RhSeCl (P6$_{3}$mc) by r2SCAN+rVV10, averaged at 300 K -> mean hole mass 1.90 mₑ
bismuth telluroiodide (BiTeI) (Pnma) by r2SCAN+rVV10, averaged at 300 K -> mean hole mass 0.91 mₑ
LiIn$_{2}$SbO$_{6}$ (Pmn2$_{1}$) by r2SCAN, averaged at 300 K -> mean hole mass 2.49 mₑ
mercury indium selenide (HgIn$_{2}$Se$_{4}$) (C2/m) by a calculation of effective masses (r2SCAN on HSE06+D3's structure, without spin-orbit coupling) -> mean hole mass 0.59 mₑ, density-of-states mass of the electrons 0.10 mₑ, electron mass in the lightest direction 0.09 mₑ, electron mass in the heaviest direction 0.12 mₑ, electrons' distance to the next band at their edge 0.78 eV, density-of-states mass of the holes 1.75 mₑ